Simulation summary

Q: What does r²SCAN with semicore states give for a Zn atom (bonded to 4 O at 1.86 to 2.13 Å) in amorphous InGaZnO4 of low density (5.53 g/cm³) (defect-free, quenched sample 5) (remark: such values missed their lab check; a learned potential made the glass; the sign means little, as η is near 1)?
A: The ⁶⁷Zn C_Q is 28.2 MHz.